Calculated properties

LaYMo2N6 [Pm, #6] by r2SCAN -> minimum distance from Y to its nearest neighbors 2.337 Å, longest center-to-vertex distance in the Y coordination polyhedron 2.439 Å
SrYScTe4 [P2/m, #10] by HSE06 -> minimum distance from Y to its nearest neighbors 3.017 Å, longest center-to-vertex distance in the Y coordination polyhedron 3.073 Å
La2YFe3Si6 [C2/m] by r2SCAN -> minimum distance from Y to its nearest neighbors 3.043 Å, longest center-to-vertex distance in the Y coordination polyhedron 3.476 Å